DFT (r2SCAN) gives LaAu11Zn (C2/m) a cell volume per atom of 18.9 A^3/atom.
DFT (r2SCAN) predicts that AgPt2Te3 (P-3m1) has a mean Bader basin volume V_Bader of Ag of 21.2 Å³, a mean Bader basin volume V_Bader of Pt of 21.9 Å³ and a mean Bader basin volume V_Bader of Te of 27.5 Å³.
r²SCAN+U+rVV10 predicts that CeMnInCl6 (P-31c) has a cell volume per atom of 30.3 A^3/atom.
DFT (r2SCAN) predicts that Y2Ni3PdP4 (P-4m2) has a G of 62.6 GPa, an elastic modulus of 165 GPa, a Poisson coefficient of 0.32, a mass density of 6.54 g/cm³, a bulk modulus −V(∂P/∂V) of 150 GPa and an A^U of 0.19.